crystal & space group & case & method & remark & result & observed \\
\hline
cubic Zr₆CuAg & Pm3̄ & - & PBEsol & - & calculated band gap E_g 0.00 eV & - \\
monoclinic MgSbO₂F & P2₁/m & - & rVV10 & - & atomic volume 13.9 Å³ per atom & - \\
trigonal MgTlAsCl₆ & P312 & - & rMS-RPBEl & - & calculated minimum direct band gap 3.625 eV & - \\
tetragonal SnGe₄C & I4̄m2 & at 1 GPa & HSE06 & - & minimum optical phonon frequency ω_min at the Γ point (imaginary modes negative) 57.33 cm-1 & - \\
HfZrSe2Te2 & P-3m1 & +0.5% biaxial strain in the (0001) plane & HSE06+D3(BJ) & - & calculated band gap E_g 0.00 eV & - \\
trigonal Cs₂LiRhCl₆ & P3̄m1 & - & HSE06 & doubtful: it includes the strain energy of another functional's geometry & enthalpy of formation -1.64 eV per atom & - \\
trigonal Hf₄Al₂CF & P3̄m1 & - & HISS+SOC & - & D(E) averaged from about 0.2 eV below to about 0.2 eV above E_F 0.314 states/eV per atom & - \\
GeBiTe3 & R-3 & - & r2SCAN+D3(BJ) & - & minimum optical phonon frequency ω_min at the Γ point (imaginary modes negative) 30.18 cm-1 & - \\
cubic IrSn₂ & Fm3̄m & - & r2SCAN & - & D(E) averaged from about 0.2 eV below to about 0.2 eV above E_F 0.402 states/eV per atom; mean Fermi speed 8.115 10⁵ m/s & - \\
tetragonal TiS₂ & P4₂/mnm & at 6 GPa & LDA & - & D(E) averaged from about 0.2 eV below to about 0.2 eV above E_F 0.171 states/eV per atom & - \\
cubic MoWV₄ & F4̄3m & - & HISS & - & Poisson's ratio (Voigt–Reuss–Hill average) 0.350; aggregate compressional wave velocity V_P 6.321 km/s; isotropic aggregate V_S 3.037 km/s; elastic-constant Debye temperature T_D 424.4 K & - \\
tetragonal ScAlN₂ & I4₁/amd & at 8 GPa & PBEsol & - & minimum optical phonon frequency ω_min at the Γ point (imaginary modes negative) 210.8 cm-1 & - \\
BaGaSi & P-6m2 & - & r2SCAN+D3(BJ) & - & calculated band gap E_g 0.00 eV & - \\
MgCdZnO3 & P3m1 & at 10 GPa & HSE06 & - & calculated band gap E_g 1.93 eV & - \\
triclinic RbSnInBr₅Cl & P1 & - & HSE06 & doubtful: the cells may differ in a second way, such as a distortion that only some of them made, so their differences needn't come from the stated change & atomic volume 38.6 Å³ per atom & - \\
rhombohedral Sc₂OS & R3̄m & - & PBEsol & doubtful & bulk resistivity at room temperature 69.5 uOhm cm & - \\
YScIn2N4 & C2/m & +1.2% biaxial strain in the (001) plane & PBEsol & - & calculated band gap E_g 1.74 eV & - \\
monoclinic Ag₂SnPbBr₆ & Cm & - & PBEsol & without LO-TO splitting & highest optical phonon frequency at Γ 159 cm-1 & - \\
tetragonal BaAgSn₃ & I4mm & - & HISS & - & minimum optical phonon frequency ω_min at the Γ point (imaginary modes negative) 55.03 cm-1 & - \\
tetragonal ZnNi₂In & P4/mmm & - & r2SCAN & - & D(E) averaged from about 0.2 eV below to about 0.2 eV above E_F 0.548 states/eV per atom; mean Fermi speed 4.841 10⁵ m/s; G_VRH 49.67 GPa; Hill Young's modulus E_H 134.1 GPa; Poisson's ratio (Voigt–Reuss–Hill average) 0.350; aggregate compressional wave velocity V_P 4.832 km/s & - \\
H3OBr & R3m & - & HSE06+D3 & - & calculated minimum direct band gap 5.742 eV & - \\
tetragonal HfCr₂N & P4/nmm & on the lattice of HfV2N & r2SCAN & - & mean nearest-neighbour distance 2.240 Å; average distance from the Cr site to the atoms in its nearest-neighbour shell 2.571 Å & - \\
orthorhombic BaCa₂O₃ & Immm & on the lattice of BaSr2O3 & LDA & - & minimum optical phonon frequency ω_min at the Γ point (imaginary modes negative) -164.8 cm-1 & - \\
ThNBr & P4/nmm & - & HSE06 & doubtful: it relaxed to a cell whose proportions differ from the given one's by over 8% & calculated minimum direct band gap 4.226 eV & - \\
rhombohedral Pd₂Si & R3̄m & - & MACE-MPA-0 (machine-learned potential) & - & elastic-constant Debye temperature T_D 319.5 K & Pd2Si (P-62m): Debye temperature = 337 K (calorimetric, low-temperature specific heat) \\
SiH & R-3m & - & PBE0 & - & calculated minimum direct band gap 3.824 eV & - \\
chalcopyrite CuBS₂ & - & - & LDA & - & enthalpy of formation -0.51 eV per atom & - \\
RuAl2 & Fddd & - & r2SCAN & - & G_VRH 115.7 GPa; Hill Young's modulus E_H 287.5 GPa; relative energy vs. the I4/mmm polymorph -19.72 meV atom⁻¹; Poisson's ratio (Voigt–Reuss–Hill average) 0.242; aggregate compressional wave velocity V_P 7.377 km/s & - \\
Mn2FeCo3Si6 & C2/m & - & PET-OMat-S (machine-learned potential) & - & enthalpy of formation -0.47 eV per atom & - \\
tetragonal TiMoPd & P4/nmm & on the lattice of VMoPd & PET-OMAD-S (machine-learned potential) & - & minimum optical phonon frequency ω_min at the Γ point (imaginary modes negative) 106.2 cm-1 & - \\
tetragonal Hf₂CO & I4₁/amd & - & PBEsol & - & bulk resistivity at room temperature 17.1 uOhm cm & - \\
GaAs & P42/mnm & +3.6% biaxial strain in the (001) plane, other dimensions held & evGW0@r2SCAN & - & calculated minimum direct band gap 0.908 eV & unstrained GaAs (zincblende, F-43m): band gap = 1.43 eV \\